Computed values

Cr2NaS4 in P2/m, #10 by HSE -> calculated band gap 0.00 eV
Cd2SrAs2 in P-3m1, #164 by GGA-PBE (remark: without LO-TO splitting) -> maximum zone-center phonon frequency (no LO-TO splitting) 156 cm^-1
Co6TaTi in P4/mmm, #123, +1.5% (100) biaxial strain by EAM (force field) -> ΔE vs. the undeformed cell 2.756 meV atom⁻¹, average in-plane stress (tensile positive) 2.269 GPa
FeMgO2 in P4/mmm, #123 by GGA-PBE -> E_form -1.57 eV/atom